compound	case	functional	remark	transition level above valence band of ZnO (+1/0) [eV]
O vacancy near the a-Al2O3/ZnO(11-20) interface	4.2 Å from interface 1 in a-Al2O3, coordinated by 3 Al	TASK	one site in one model; one charge is only metastable; the same calculation in HSE06 missed its lab check	2.79